First-principles data

Q: What does B3LYP-D4/C-PCM give for the first intermediate in the aqueous cleavage of the Si-N bond of Si(NH2)2(OH)-N(SiH3)2 (a cluster model of silicon nitride) by F⁻ with NH4⁺ (3 further explicit waters, etchant at 1 mol/L, its parts already together, associative path; at this point: adduct)?
A: The interatomic distance r(Si-N) for the bond to the departing group is 1.769 Å, the length of the new Si-F bond is 1.715 Å and the ∠(new ligand–central atom–leaving group) is 96 deg.

Task: estimate the r²SCAN+rVV10 result for the reaction Al-O + HCl → Al-Cl + H-O of one molecule with one Al-O bond in glassy Al$_{3}$O$_{3}$N (at one 1.76 Å bond picked as typical, with the attacked Al bonded to 2 O and 2 N, and the leaving O to 3 Al at angles of 93° and 137° to the bond) (remark: a learned potential made the glass; other bonds change too; the attacked bond doesn't fully break).
Answer: ΔE$_{ZPE}$ at the TS (vs. free gas + empty glass) 0.06 eV and zero-point vibrational energy correction to the reaction energy (isolated molecule and bare glass as reactants) 0.17 eV

Q: What does PBEsol on r²SCAN geometries give for Zr$_{\mathrm{Al}}$ in ruthenium aluminide in Pm$\bar{3}$m, cubic (rich limits set by the pure elements or spontaneous vacancies, ignoring other compounds) (remark: not checked against measurements)?
A: The defect formation energy of dissolved Zr, Ru-rich chemical potentials, bulk Zr reference is -1.28 eV and the defect formation energy of dissolved Zr, Al-rich chemical potentials, bulk Zr reference is -0.02 eV.

Q: What does RPBE//rev-vdW-DF2 give for I adsorbed as a single atom on Ir(111) carrying 2.5 CH3C(NCH3)2 fragments/nm² (1.61 nm² cell, Me-amd: N,N'-dimethylacetamidinate) (remark: the same calculation in rev-vdW-DF2 missed its lab check on clean surfaces; the clean surface's cell may differ in width)?
A: The ΔE$_{ads}$ relative to the clean surface (positive = weaker adsorption) is 0.22 eV.

Task: estimate the dielectric-dependent range-separated hybrid r²SCAN result for Sb_S point defect in suspended monolayer 1T-ZrS$_{2}$ (remark: a further charge may be stable).
Answer: highest accessible stable charge state q 2 e and most negative thermodynamically stable charge -1 e

Q: What does r²SCAN on r²SCAN+rVV10 geometries give for the adsorbed product of the step O-H* + (O)2MoCl3* → (O)3MoCl2* + HCl (earlier: MoCl5 binds at O-H and loses Cl as HCl, then the grafted group loses Cl as HCl to another O-H) on non-crystalline SiO$_{2}$ carrying 4.1 OH per nm² of surface (coverage 0.69 per nm²) (remark: one small patch, and a learned potential made the glass; the surface is metastable, as it has a lower form; the product may have lower forms)?
A: The E$_{vac}$(with adsorbate) − E$_{vac}$(without adsorbate) is 0.29 eV.

Q: What does HSE06 hybrid DFT give for interstitial H near the interface of HfO2/SiO2 on Si0.75Ge0.25(001) strained to Si (0.6 Å into the Si0.75Ge0.25 from interface 1, the upper (001) face of Si0.75Ge0.25 against SiO2, bonded to 2 Si at charge +1, bonded to 1 Si at charge -1) (remark: one site in one model; a metastable level; its rebonding leaves an atom further out short of a bond; this method missed its lab check; includes rebonding)?
A: The configuration-coordinate difference ΔQ between the 0 and -1 charge states is 8.2 amu^½ Å.

Task: estimate the ωB97M-V/C-PCM//B3LYP-D4 result for aqueous-phase scission of the tin–oxygen bond in Sn(OH)$_{3}$-OSn(OH)$_{3}$ (a molecular model for SnO$_{2}$) by H$_{3}$PO$_{4}$ (no further explicit waters, etchant at 1 mol/L, a path on which the metal first binds the new group) (remark: this method missed its lab check; the metal has fewer neighbors than in many solids, so may react far more easily than its film; the metal may hold too few waters; ωB97M-V's barriers on metals are below measured ones; forms with a further bridge, which can be much lower, were left out).
Answer: overall free-energy barrier ΔG‡ (25 °C, largest climb from the reactants or any earlier minimum) 67.3 kJ/mol and log10 k (Eyring, per bond, k in s⁻¹, 25 °C, 1 M etchant) 1.0